Simulation summary

Compound; System; Theory; Shortest Ta-Ir distance from the solute [Å]; Bader charge of the Ta solute [e]; Voronoi volume of the Ta solute [Å³]
Ta solute atom in the Σ9 (114)/[11̄0] symmetric tilt GB of face-centred cubic Ir; ground-state solute position, one solute per 1.25 nm² of boundary; r2SCAN; 2.67; 1.78; 15.4